First-principles data

[SevenNet-0 (machine-learned potential)] YTaN2O (Pmc2_1, orthorhombic), neutral vacancy on the oxygen sublattice, 40-atom cell, from the pure elements: formation energy = 4.54 eV
[r2SCAN+SOC] HfZr2NbZn8 (Cm, monoclinic), neutral vacancy on the zinc sublattice (site 3 of 4), 36-atom cell, from the pure elements (remark: doubtful: it includes the strain energy of another functional's geometry): formation energy = 2.13 eV
[r²SCAN] TiZr2TaSe8 (C2/m, monoclinic), neutral vacancy on the selenium sublattice (site 4 of 4), 24-atom cell, from the pure elements (remark: doubtful: it includes the strain energy of another functional's geometry): formation energy = 3.46 eV
[r2SCAN+rVV10] Ga2AlAsSb2 (Pm, monoclinic), neutral vacancy on the gallium sublattice (site 4 of 4), 24-atom cell, from the pure elements (remark: doubtful): formation energy = 2.58 eV
[r2SCAN+D3(BJ)] YScN2 (R3m, rhombohedral), neutral native nitrogen interstitial, 48-atom cell, from the pure elements: formation energy = 2.66 eV
[r²SCAN] SrRhGeSi2 (I4mm, tetragonal), neutral vacancy on the strontium sublattice, 25-atom cell, from the pure elements: formation energy = 3.76 eV
[r2SCAN+D3(BJ)] GaAl6P2As5 (R3m, rhombohedral), neutral vacancy on the arsenic sublattice (site 3 of 5), 42-atom cell, from the pure elements (remark: doubtful: it includes the strain energy of another functional's geometry): formation energy = 4.59 eV
[r²SCAN] Ca2Pd3AuAs4 (P-4m2, tetragonal), neutral vacancy on the arsenic sublattice (site 2 of 3), 40-atom cell, from the pure elements: formation energy = 0.87 eV
[HSE06] RaAs2O6 (P-31m, trigonal), neutral vacancy on the oxygen sublattice, 27-atom cell, from the pure elements: formation energy = 4.06 eV
[r²SCAN] In4Ga2As5Sb (P2, monoclinic), neutral vacancy on the gallium sublattice, 24-atom cell, from the pure elements: formation energy = 3.36 eV
[LDA] YAg5Al7 (C2, monoclinic), neutral aluminum antisite on the silver site (next to 4 Ag and 6 Al), 26-atom cell, from the pure elements (remark: doubtful: it includes the strain energy of another functional's geometry): formation energy = 0.42 eV
[GGA-PBEsol] Zn2In3AlO8 (R-3m), neutral Al-on-In antisite, 28-atom cell, from the pure elements: formation energy = -3.53 eV